Computed values

According to GGA-PBE, AlKSi(001) (space group P4/nmm) has a surface energy γ of 0.08 J m-2.
At the r2SCAN+rVV10 level, BaRh2Sb2(001) (space group I4/mmm) (another termination) shows a surface energy γ of 0.79 J m-2.
At the r²SCAN level, F3LiPb(211) (space group Pm-3m) shows a surface energy γ of 0.50 J m-2.
At the r2SCAN+rVV10 level, cubic perovskite BaO3Zr(211) shows a surface energy γ of 1.64 J m-2.
At the r2SCAN+rVV10 level, As2KNaRu2(001) (space group P4mm) shows a surface energy γ of 0.22 J m-2.
According to r²SCAN, B4O7Sr(010) (space group Pmn21) has a surface energy γ of 0.91 J m-2.
At the GGA-PBE level, Pd3Sr(221) (space group Pm-3m) shows a surface energy γ of 0.64 J m-2.
According to r²SCAN, the (111) surface of CaScRh2 (space group Fm-3m) has a surface energy γ of 1.50 J m-2.
At the r²SCAN level, AuDyPdSi2(213) (space group I-4m2) shows a surface energy γ of 1.43 J m-2.
According to r²SCAN, Au4Hf8KOs6(001) (space group P4/mmm) has a surface energy γ of 0.35 J m-2.
At the r²SCAN level, face-centered cubic Pb(20-1) shows a surface energy γ of 0.31 J m-2. Experimentally, Pb (Fm-3m) has a mean surface energy of 0.62 J/m² (high temperature, printed temperature unit doubtful).
At the r2SCAN+rVV10 level, CaLaRh2Si2(001) (space group P4/nmm) shows a surface energy γ of 0.62 J m-2.
At the GGA-PBE level, Au2Ca3(01-12) (space group R-3) shows a surface energy γ of 0.64 J m-2.
According to r²SCAN, As2KNi2(001) (space group C2/m) (spin-restricted) has a surface energy γ of 0.38 J m-2.
At the r²SCAN level, B2CeRh3(10-11) (space group P6/mmm) shows a surface energy γ of 1.76 J m-2.
At the r²SCAN level, AcGe2Pt2(213) (space group I4/mmm) shows a surface energy γ of 1.19 J m-2.
At the GGA-PBE level, PtSr(10-12) (space group P63/mmc) shows a surface energy γ of 0.76 J m-2.
At the r2SCAN+rVV10 level, La2NiSb(100) (space group Pnma) shows a surface energy γ of 1.03 J m-2.
At the r²SCAN level, B2BaNi2(001) (space group I4/mmm) (spin-restricted) shows a surface energy γ of 0.94 J m-2.
At the r²SCAN level, InPd2Sr2(11-1) (space group C2/c) shows a surface energy γ of 0.77 J m-2.
According to r2SCAN+rVV10, PS4Sc(001) (space group C2/m) has a surface energy γ of 0.12 J m-2.
At the GGA-PBE level, Ba2Ir(210) (space group P42/mnm) shows a surface energy γ of 0.40 J m-2.
At the r2SCAN+D4 level, the (010) surface of ZnSbO2Br (space group Cmcm) shows a surface energy γ of 0.07 J m-2.
According to r²SCAN, AlBaPd(10-12) (space group P63/mmc) has a surface energy γ of 0.60 J m-2.
According to r2SCAN+rVV10, perovskite BaS3Zr(010) (space group Pnma) (remark: may be polar) has a surface energy γ of 0.75 J m-2.
At the r²SCAN level, HfSi2(131) (space group Cmmm) shows a surface energy γ of 1.41 J m-2.
At the GGA-PBE level, AuBaSi(10-13) (space group P63/mmc) shows a surface energy γ of 0.67 J m-2.
According to GGA-PBE, CaPd2Sc(110) (space group Fm-3m) has a surface energy γ of 0.78 J m-2.
At the r²SCAN level, PtSiSr(100) (space group P213) shows a surface energy γ of 1.26 J m-2.
At the GGA-PBE level, the (130) surface of Sr2La7In3N3 (space group Cmmm) shows a surface energy γ of 0.72 J m-2.
At the r2SCAN+rVV10 level, the (110) surface of YPdPb (space group F-43m) shows a surface energy γ of 1.25 J m-2.
At the r2SCAN+rVV10 level, the (211) surface of Zr3Al (space group Pm-3m) shows a surface energy γ of 2.14 J m-2.